Computed values

crystal; system; functional; remark; Zn 2p3/2 core-level binding energy (CLBE, from the surface's pre-adsorption vacuum level, aligned to one measured peak) [eV]
clean surface of InGaZnO4 in the amorphous phase; "surface Zn atom (bonded to 3 O, and to Cl of the adsorbate; 1.6 Å below the adsorbate-free surface's top heavy atom) beside intact adsorbed TiCl4, surface coverage 0.86 nm⁻²"; r2SCAN ΔSCF on r2SCAN+rVV10 geometries; "its lab check passed, but had no case like this; one small patch, and a learned potential made the glass; its calibration, in a metal, may not carry over"; 1027.67
bare wurtzite ZnO(10-10); "surface Zn atom (bonded to 2 O, and to 2 Cl of the adsorbate; 0.2 Å above the adsorbate-free surface's top heavy atom) beside the adsorbed product of the step MoO2Cl* → MoO2* + Cl* (earlier: MoO2Cl2 dissociates at its bond to Cl), coverage 0.75 per nm²"; r2SCAN ΔSCF on r2SCAN+rVV10 geometries; "its lab check passed, but had no case like this; its calibration, in a metal, may not carry over; the product may have lower forms"; 1027.16